Calculated properties

| crystal | case | functional | remark | result |
|---|---|---|---|---|
| amorphous InGaZnO4 of low density (4.75 g/cm³) | nearest metal to an H on metal at an O vacancy holding one H (charge -1; with two electrons trapped on metals) | r²SCAN ΔSCF | not checked against measurements; a learned potential made the glass; some sites may ionize in a larger cell; most sites are probably less stable than at charge +1 | site-to-site variation (1σ) in the Zn 2p core-level shift across the 4 sites where the atom in question is Zn 0.48 eV |
| gaseous Se(OH)2 | name: dihydroxoselenium | binary-encounter-Bethe (BEB) theory on Hartree-Fock orbitals with an ωB97M-V threshold | not checked against measurements | total electron-impact ionization cross section at 10 eV 0.157 Å²; total electron-impact ionization cross section at 12 eV 0.548 Å²; total electron-impact ionization cross section at 15 eV 1.19 Å²; total electron-impact ionization cross section at 20 eV 2.53 Å²; total electron-impact ionization cross section at 30 eV 4.71 Å²; total electron-impact ionization cross section at 50 eV 6.62 Å² |